Calculated properties

1. SiH3SiH2(ads) → SiH3(ads) + SiH2(ads) on ScSi(010) (Sc/Si termination, cell axes c < a < b): optB88-vdW//rev-vdW-DF2 (remark: not checked against measurements; the program warned about an electronic state) reaction energy (each species adsorbed separately) 0.02 eV
2. wurtzite AlN (space group #186), Zr_i, at the energy minimum of the migration path: HSE06 (remark: not checked against measurements) lowest principal value of the elastic dipole (positive if it expands the crystal) (charge +2, Fermi level at the valence band top) 22.9 eV, middle principal value of the elastic dipole (positive if it expands the crystal) (charge +2, Fermi level at the valence band top) 23.6 eV, highest principal value of the elastic dipole (positive if it expands the crystal) (charge +2, Fermi level at the valence band top) 42.9 eV
3. bare copper(111), (cyclopentadienyl)tris(dimethylamido)hafnium adsorbed on a full inhibitor layer of acetylacetone (enol) (bound by Hacac → C5H7O2* + ½ H2; 2.7 per nm²), simulation cell cross-section 1.48 nm²: rev-vdW-DF2//r²SCAN+rVV10 (remark: not checked against measurements; the inhibitors move aside, over an unknown barrier) molecular adsorption energy (negative if bound) -0.62 eV
4. a free-standing (112) film of 10 cation layers cut from tetragonal (P42/nmc) HfO2, indexed on a 3.6 × 3.6 × 5.2 Å cell, bare: r²SCAN+rVV10 (remark: not checked against measurements; the film left that phase as it relaxed, and what it became depends on the search) excess energy per surface area (mean of both faces, relative to the crystal) 1.718 J/m², energy relative to the bulk monoclinic (P21/c) phase 517.6 meV per cation, magnitude of the difference between its faces' vacuum levels 0.01 eV